{"formula": "MgZnO2", "sg": "P3m1", "case": "P3m1 site ordering, fraction of unlike pairs = 50%", "xc": "PET-OMAD-S (machine-learned potential)", "energy relative to the P3m1 ordering with 25% unlike pairs [meV atom⁻¹]": -3.795}
{"formula": "Ga2SbAs", "sg": "P3m1", "case": "P3m1 site ordering, fraction of unlike pairs = 12%", "xc": "GGA-PBE", "remark": "doubtful: it includes the strain energy of another functional's geometry", "energy relative to the P3m1 ordering with 25% unlike pairs [meV atom⁻¹]": -1.254}